Calculated properties

We ran MEAM (force field) on FeCo₆ (R-3m, rhombohedral) and found that its mean atomic volume is 11.2 A^3/atom.

When a (11-20) slab of ordered Sc₀.₅In₀.₅N (t_film ≈ 8 Å, surface ∥ parent {110}_cubic) is calculated with GGA-PBE, the valence band maximum below the vacuum level is 3.91 eV.